Calculated properties

crystal & space group & system & theory & remark & result \\
\hline
clean GaP(110) surface & - & etch step *PH2 + *PH → *P + PH3(g) (PH3 forming from PH2 and a neighbouring PH; once the site has reacted with 3 HBr), simulation cell of 1.25 nm² & r2SCAN+rVV10 & not checked against measurements; a better way to the gas may need less; the initial surface may have a lower form & ΔE$_{overall}$ (maximum of later-state minus earlier-state energy, incl. desorption) 2.20 eV \\
amorphous oxide of In and Zn in the atomic ratio 2:1 & - & Zn atom (bonded to 4 O; 2.96 Å from the defect) at an O vacancy holding two H (charge +2; as one H on metal and a hydroxyl; the missing O was bonded to 1 In and 2 Zn; nearest metals Zn at 1.7 Å, In at 2.1 Å, Zn at 2.5 Å, In at 3.4 Å and In at 3.5 Å) & HSE06 on r2SCAN geometries & such values missed their lab check; a learned potential made the glass & nuclear quadrupole coupling constant C_Q of ⁶⁷Zn -28.3 MHz \\
gas-phase reaction CoCp(CO) + Si(OOH)(OSiH3)3 → CoH(OOSi(OSiH3)3)Cp(CO) & - & second reactant: a molecular model of a hydroperoxide; surface modeled: silica & ωB97M-V//ωB97X-D3(BJ) & - & Eckart tunneling correction factor for the highest transition state on the singlet pathway at 100 °C 2.8; Eckart tunneling correction factor for the highest transition state on the singlet pathway at 200 °C 1.8; Eckart tunneling correction factor for the highest transition state on the singlet pathway at 300 °C 1.5; Eckart tunneling correction factor for the highest transition state on the singlet pathway at 400 °C 1.3 \\
Ga3AlP4 & P-43m & Pd on Ga's site, an ordered alloy & DFT-r2SCAN & the spin is unsure & unpaired electron number in the q = -2 state 1; unpaired electron number in the q = -3 state 0.0; local magnetic moment on the Pd atom in charge state -2, within its PAW sphere 0.35 μB \\